Simulation summary

crystal & space group & system & theory & remark & result \\
\hline
Sn on In's site with added F near the interface of amorphous HfO2 on amorphous In2O3 & - & 6.6 Å into the amorphous In2O3 from interface 1 & DFT-r2SCAN & one site in one model; includes a wider rearrangement of the stack; not checked against measurements & binding energy (positive if bound) relative to a free F atom (Fermi level at the CBM of amorphous In2O3) 2.81 eV \\
4H-SiC & P63mc & C on Si's site next to Ga on Si's site, in its lowest form at each charge & DD-r²SCAN & not checked against measurements & lowest principal value of the elastic dipole (positive if it expands the crystal) (charge 0) -12.8 eV; middle principal value of the elastic dipole (positive if it expands the crystal) (charge 0) -5.9 eV; highest principal value of the elastic dipole (positive if it expands the crystal) (charge 0) -5.4 eV \\
reaction [Ga(H₂O)₆]³⁺ + C₉H₆NO⁻ ⇌ [Ga(C₉H₆NO)(H₂O)₄]²⁺ + 2 H₂O in aqueous solution & - & ligand, in any protonation state: 8-hydroxyquinolinate & PBE0-D3(BJ)/SMD//B3LYP-D4 with 12 explicit outer waters & the same calculation in ωB97M-V/SMD missed its lab check; the method's mean absolute error on like measurements is 3.3 log units & log10 of the binding constant at 25 °C 15.3 \\
a 3-atom Ni cluster on hydroxylated monoclinic HfO2(-111), with 2.3 terminal OH and 2.3 bridging OH per nm² & - & unreacted with the surface & r²SCAN+rVV10 & this method missed its lab check; rests on an intact structure that is metastable against reacting with the surface & energy of the heaped or upright form less the flat-lying form 0.35 eV \\
a shorted capacitor of polar (Pca21) HfO2 (001) between W(110) electrodes & - & 8 cation planes thick, bcc W strained to fit the film, abrupt single-domain model, polarization counted from cubic fluorite, with 1/2 H added for each outermost cation at its top interface, polarized away from the top interface & r²SCAN+rVV10 & not checked against measurements & out-of-plane electric field in the film (negative if it opposes the polarization) 1.8 MV/cm \\
amorphous ternary oxide containing gallium and zinc in a mole ratio of 2 to 1 & - & Ga atom (bonded to 4 O; 3.95 Å from the defect) at interstitial H (charge -1; as a hydroxyl; nearest metals Ga at 2.5 Å, Ga at 2.7 Å, Ga at 3.1 Å, Ga at 3.3 Å and Ga at 3.3 Å) & DFT-r2SCAN & such values missed their lab check; a learned potential made the glass; metals trap two of the electrons; includes a lasting rearrangement of the glass; the sign means little, as η is near 1 & quadrupole coupling C_Q of ⁷¹Ga -15.8 MHz; field-gradient asymmetry η 0.91 \\
ordered Hf₀.₅Zr₀.₅O₂ & No. 7 & fluorine on the oxygen site (F_O), 1Hf+2Zr-coordinated O site (mean 2.11 Å), net spin polarization 0 μB in the +1 charge state and 1 μB in the 0 charge state, +1 state taken in its metastable configuration & HISS & from an extrapolated curve; such values missed their lab check & relaxation energy (charge 0, from the geometry of charge +1) 0.88 eV; Huang Rhys factor (charge 0, from the geometry of charge +1) 16 \\
Si DB backed by three Si atoms near the Si(001)/HfO₂ interface & - & 0.6 Å into the Si from interface 1, the upper (001) face of Si against HfO2, total charge 0, reaction: Si-H + NH3 → Si-NH2 + H2 & HISS & one path at one site in one model; the bonds that change differ from those named; not checked against measurements & forward barrier 0.32 eV; reverse barrier 0.56 eV; reaction energy (final less initial state) -0.24 eV \\
cyclo[C(O)CCH2CHCHCCHCH] adsorbed on Rh(100) & - & - & rev-vdW-DF2 & - & shortest bond from adsorbate O to surface Rh 2.12 Å; shortest bond from adsorbate C to surface Rh 2.02 Å; O-C bond length within the adsorbate 1.35 Å; longest C-C bond length within the adsorbate 1.53 Å \\
gas-phase reaction between IrCl(CO)₃ and CH₃ yielding Ir(CO)₃ and CH₃Cl by abstraction & - & - & transition-state theory with Eckart tunneling on ωB97M-V//ωB97X-D3(BJ) & not checked against measurements; strong spin-orbit coupling is left out & log10 of the rate constant in cm³ molecule⁻¹ s⁻¹ (100 °C, high-pressure limit) -23.7; log10 of the rate constant in cm³ molecule⁻¹ s⁻¹ (200 °C, high-pressure limit) -21.3; log10 of the rate constant in cm³ molecule⁻¹ s⁻¹ (300 °C, high-pressure limit) -19.7; log10 of the rate constant in cm³ molecule⁻¹ s⁻¹ (400 °C, high-pressure limit) -18.6 \\
gas-phase ligand exchange between In(CH₃)₂F and Al(CH₃)₃ to form In(CH₃)₃ and Al(CH₃)₂F & - & - & r²SCAN-D4//ωB97X-D3(BJ) & not checked against measurements & reaction enthalpy at 298 K -76.0 kJ/mol \\
gaseous ozone (O3) & - & O atom (bonded to 2 O), free gas-phase molecule & CCSD(T) with a fixed core hole on r²SCAN+rVV10 geometries & - & core-level O 1s binding-energy shift (relative to O bonded to 2 H in gaseous H2O) 6.59 eV \\
zinc blende GaN co-doped with 16.7% Mg and 8.33% Ta on the cation sites & - & fully relaxed, single Ga₃₆Mg₈Ta₄N₄₈ SQS & HSE06 on r²SCAN+rVV10 geometries & not checked against measurements & highest filled level relative to the wurtzite phase's (aligned at the anions) 0.46 eV; lowest empty level relative to the wurtzite phase's (aligned at the anions) -0.51 eV \\
thermal ALD of MoSi₂ on Mo/Si-terminated tetragonal MoSi₂(110) from Mo(CO)₆, then SiH₄, then H₂ & - & doses: 10 Pa for 2 s then 100 Pa for 10 s then 100 Pa for 10 s, with 5 s purges & a mean-field microkinetic model on r²SCAN+rVV10//rev-vdW-DF2 (worse than guessing on published processes) & this model missed its lab check; growth from the precursor alone may be false; the model has no sink for the precursor's carbon, so any that stays limits growth; unlimited, CVD-like growth from an endless supply of gas, with solid C favoured; the amount may depend on the film's assumed reach; the precursor alone deposits more if its residues can form a compound & net Mo growth per cycle (400 °C) 37 atoms/nm²; net Si growth per cycle (400 °C) 74 atoms/nm² \\
GaAs (F-43m) with Ti replacing 3.12% of the Ga atoms (6.9×10²⁰ cm⁻³) & - & neutral impurities periodically arranged on sites of -42m symmetry, undoped crystal's r2SCAN cell dimensions, no spin-orbit interaction & LAK on r²SCAN geometries & not checked against measurements; another form is close in energy, and other methods may prefer it & magnetic moment per dopant 1 μB; magnetic moment on Ti 0.84 μB; magnetic moment on Ti's neighbors -0.08 μB \\
step WCl₆* + Si* → WCl₅* + SiCl* on Si-terminated tetragonal WSi₂(112) at a pre-existing Si coverage of 14.5 per nm² & - & lateral cell area: 1.24 nm² & rev-vdW-DF2 & the surface itself rearranges; the search may have missed a lower arrangement of the layer & W-Cl distance in the transition state (breaking bond) 2.71 Å; Cl-Si distance in the transition state (forming bond) 2.29 Å; magnitude of the transition state's imaginary frequency (rigid slab) 27 cm-1; net Bader charge on the adsorbate in the transition state -0.99 e; zero-point correction to the forward barrier -0.02 eV \\
Ni_ad on free-standing puckered single-layer SnSe & - & - & DFT-HSE06 & the same atoms are lower as another defect; such values missed their lab check & transition level above valence band (+1/0) 0.77 eV; transition level below conduction band (+1/0) 0.83 eV; transition level relative to the vacuum level (+1/0) -4.01 eV; transition level above valence band (0/-1) 1.35 eV; transition level below conduction band (0/-1) 0.25 eV; transition level relative to the vacuum level (0/-1) -3.43 eV \\
clean Mo(110) surface & - & band of the rock of CH3 bonded to three Mo (mixed with the Mo-C stretch of CH3 bonded to three Mo; the lower in wavenumber of 2 such; one mode per cell) at the reacting site after the step InMe3 → InMe2* + Me*, A_cell = 1.1 nm² & r²SCAN+rVV10 & not checked against measurements; the product may have lower forms & infrared intensity (per cell, field normal to the surface) 0.1 km/mol \\
InP & No. 216 & periodically ordered alloy containing 1 Ga_In per 8 In lattice sites, cell formula In₇GaP₈, SG F4̄3m, charge 0, tensile axis [111], other σij = 0 & DFT-r2SCAN & - & transverse strain (perpendicular to the load and to [1-10], at 13.8% tensile strain) -1.9 %; transverse strain (perpendicular to the load and to [1-10], at 15% tensile strain) -1.9 %; transverse strain (perpendicular to the load and to [1-10], at 17.5% tensile strain) -2.0 % \\
amorphous In-Ga-Zn-O (In:Ga:Zn = 2:1:2) & - & O atom (bonded to 2 In and 2 Ga; 2.79 Å from the defect) at an O vacancy holding one H (charge +1; as H on metal; the missing O was bonded to 2 In and 1 Zn; nearest metals In at 2.1 Å, Zn at 2.5 Å, Zn at 2.6 Å, In at 2.7 Å and Zn at 3.2 Å) & DFT-r2SCAN & not checked against measurements; a learned potential made the glass; without the cell's charged background, about 0.2 eV higher per unit of positive charge; with the core hole its sign may differ & initial-state O 1s binding-energy shift (relative to its element's mean in the defect-free film) 0.75 eV; initial-state O 1s binding-energy shift (relative to the same atom without the defect) -0.04 eV \\
N adatom on SiCl-precovered, Si-terminated CoSi₂(111) (5.4 SiCl per nm²) & - & lateral cell area: 1.12 nm² & optB88-vdW//rev-vdW-DF2 & the same calculation in rev-vdW-DF2 missed its lab check on clean surfaces; the surface itself rearranges & change in adsorption energy from the clean surface (positive if weaker) 0.31 eV \\
amorphous In-Ga-Zn-O (In:Ga:Zn = 1:1:4) & - & O atom (neighbours Ga at 1.90 Å (which has 4 O), Ga at 1.91 Å (4 O), Zn at 1.95 Å (4 O), Zn at 2.27 Å (4 O); 1.59 Å from the defect) at an O vacancy (charge +2; the missing O was bonded to 1 In, 1 Ga and 2 Zn; nearest metals Zn at 2.1 Å, Zn at 2.3 Å, Ga at 2.3 Å, In at 2.6 Å and Ga at 2.9 Å) & DFT-r2SCAN & such values missed their lab check; a learned potential made the glass & quadrupole coupling C_Q of ¹⁷O -2.52 MHz; field-gradient asymmetry η 0.80 \\
In at the coincidence interface of Mo(110) with β-Si3N4(0001) & - & one solute atom per 1.05 nm², matched at 15:2 surface cells, rotated by 19.5°, Si3N4 strained by 3.6% and 1.5% & RPBE & the same calculation in r2SCAN missed its lab check; an idealized interface, with no sites tried inside the Si3N4; the fracture surfaces are metastable; the parted face has a broken bond, near which the guest sits; includes a transfer of charge that parted faces wouldn't have & Rice-Wang change in the work of separation per solute atom (negative if embrittling) (solute on the Si3N4 fracture surface) -1.38 eV \\
clean Cu(111) surface & - & band of the symmetric Cu-O stretch of O bonded to three Cu (one mode per cell) at the reacting site after the step MoO2Cl2 → MoOCl2* + O*, A_cell = 0.9 nm² & DFT-PBEsol & such values missed their lab check in r2SCAN+rVV10; the product may have lower forms & harmonic wavenumber 508 cm-1 \\